First-principles data

Within PET-OMat-S (machine-learned potential), AsFe2S2Sb (P-1) is found to have an atomic volume of 15.6 Å³/atom.

Within RPBE, the (001) surface of SrAg2Hg (Cmcm) (7.5 Å film) is found to have a WF of 2.90 eV.